Sr5RhAg2 (P-1, no. 2), Au incorporated on the Rh sublattice, 1-in-4 replacement by r2SCAN+SOC (remark: doubtful: it includes the strain energy of another functional's geometry) → substitution energy E_sub -1.29 eV
ZrIr2In (I4/mmm, no. 139), Al incorporated on the In sublattice, 1-in-8 replacement by mBEEF (remark: doubtful: it includes the strain energy of another functional's geometry) → substitution energy E_sub -1.37 eV
Ba2IrCuO6 (I4/m, no. 87), K incorporated on the Ba sublattice, 1-in-6 replacement by PBEsol (remark: not the ground state; doubtful) → near-Fermi-level density of states (DOS, window half-width ≈ 0.4 eV) 0.657 states/eV per atom, spin polarization near EF 6.42 %, net spin magnetisation per cell 1.95 μ_B, largest local magnetic moment (spin contribution) 0.686 μ_B
CaV2O5 (Pmmn, no. 59) by HSE06 (remark: not the ground state) → computed widest band gap in the vicinity of the Fermi level 3.122 eV, computed energy of the lowest unoccupied state relative to the highest occupied state 3.122 eV, largest local magnetic moment (spin contribution) 1.008 μ_B
silicon (Si), substitutional Br, 1-in-54 replacement by r2SCAN → length of lattice vector a 5.460 Å, average distance from the impurity site to the 4 nearest atoms 2.696 Å, change in cell volume per atom 0.800 %
(110) Ru4IrNiAl4 surface (P4mm, no. 99), 4.1 Å thick layer by LDA → near-Fermi-level density of states (DOS, window half-width ≈ 0.2 eV) 1.189 states/eV per atom
NaPt3O4 (Pm-3n, no. 223), Sn incorporated on the Pt sublattice, 1-in-12 replacement by BEEF-vdW → substitution energy E_sub -2.01 eV
(100) CaSc2Zn9 surface (C2/m, no. 12), 12.8 Å thick layer by r2SCAN+D3(BJ) → E_vac − EF 3.93 eV
(100) AgCu surface (P4/nmm, no. 129), 7.1 Å thick layer by PBEsol → near-Fermi-level density of states (DOS, window half-width ≈ 0.2 eV) 0.340 states/eV per atom
Mn2Ga2S5 (P-3m1, no. 164), neutral H interstitial defect, 36-atom simulation cell by LDA (remark: not the ground state; doubtful: the moment doesn't fit the electron count, so bands are partly filled on this k-mesh) → net spin magnetisation per cell 38.25 μ_B, largest local magnetic moment (spin contribution) 4.609 μ_B
(10-10) YAlSi surface (P-62m, no. 189), 18.1 Å thick layer by r2SCAN → E_vac − EF 3.07 eV
Zr2PdZn2 (P4/mbm, no. 127), neutral antisite Zn on the Pd sublattice, 30-atom supercell, referenced to the pure elements by HSE06 (remark: doubtful: it includes the strain energy of another functional's geometry) → ΔEf 0.85 eV
AuIn3, slab cut parallel to the (100) plane, t ≈ 10 Å, outermost In atoms replaced with Cu by LDA (remark: doubtful: the cells may differ in a second way, such as a distortion that only some of them made, so their differences needn't come from the stated change) → E_vac − EF 4.42 eV
InSb3S6 (P21/m, no. 11) by LDA → direction-averaged hole mass mh (harmonic mean) 0.986 m₀
Au3Cu (Pm-3m, no. 221), Ga incorporated on the Cu sublattice, dopant: Ga, 25% by PBEsol → near-Fermi-level density of states (DOS, window half-width ≈ 0.4 eV) 0.321 states/eV per atom
IrNiSi4 (R-3m, no. 166) by rev-vdW-DF2 → near-Fermi-level density of states (DOS, window half-width ≈ 0.2 eV) 0.228 states/eV per atom
NaGeBiTe3 (P3m1), neutral Ge interstitial, 24-atom cell, from the pure elements by r2SCAN (remark: doubtful) → ΔEf 2.83 eV
L12 PtCu3, Er incorporated on the Pt sublattice, 1-in-8 replacement by PBEsol → net spin magnetisation per cell 2.699 μ_B, largest local magnetic moment (spin contribution) 2.604 μ_B
Ca2PbI6 (P-31m), sheet, 2 layers by HSE06+D3 → computed band-gap energy 4.22 eV
CuSbSnS4 (Imma) by r2SCAN → length of lattice vector a 7.511 Å, cell length b 7.676 Å, c 10.60 Å
La5Nb2O12 (C2/m) by PBEsol → computed band-gap energy 0.00 eV
Zr4GaC2P (P-6m2, no. 187), Sn incorporated on the Ga sublattice, 1-in-4 replacement by r2SCAN → length of lattice vector a 3.409 Å, c 13.20 Å, average distance from the impurity site to the 6 nearest atoms 3.033 Å, change in cell volume per atom 1.046 %
ZnAlNO (Pmc21, no. 26) by DD-RSH-CAM → computed widest band gap in the vicinity of the Fermi level 4.536 eV, computed energy of the lowest unoccupied state relative to the highest occupied state 4.536 eV
magnesium cyanamide (MgCN2) (R-3m, no. 166), Se incorporated on the N sublattice, 1-in-32 replacement by r2SCAN → substitution energy E_sub 5.46 eV
ZrTiSn (I4/mmm) by PET-OMat-S (machine-learned potential) → frequency of the lowest Γ-point optical mode (negative values denote imaginary frequencies) 87.61 1/cm
(110) W2Mo surface (I4/mmm, no. 139), 11.1 Å thick layer by HSE03 → E_vac − EF 4.78 eV
CoAl12 (Im-3), (001) surface, 11.1 Å film by r2SCAN (remark: doubtful: the k-mesh, or the interpolation on it, may be too coarse) → near-Fermi-level density of states (DOS, window half-width ≈ 0.2 eV) 0.383 states/eV per atom
Pb6STe5 (P-3m1, no. 164), Cu incorporated on the Pb sublattice (site 2 of 3), 1-in-24 replacement by r2SCAN → length of lattice vector a 4.519 Å, c 22.48 Å, average distance from the impurity site to the 6 nearest atoms 3.025 Å, change in cell volume per atom -0.768 %
TiMo2Si2Ge4 (C2, no. 5) by r2SCAN-L (remark: doubtful: it includes the strain energy of another functional's geometry) → excess enthalpy over a mechanical mixture of C222 TiMo2Ge6 and C222 TiMo2Si6 27.39 meV atom⁻¹
CdHg3ZnTe5 (R3m) by Stillinger-Weber (force field) → V/N 32.6 A^3/atom
(010) La2CoPtO6 surface (P21/c, no. 14), 11.6 Å thick layer by HSE06 (remark: doubtful: it includes the strain energy of another functional's geometry) → surface formation energy 1.43 J/m^2
Pb5SnSe6 (Amm2, no. 38), nanosheet, 1-layer slab by r2SCAN+rVV10 (remark: doubtful) → EA 2.90 eV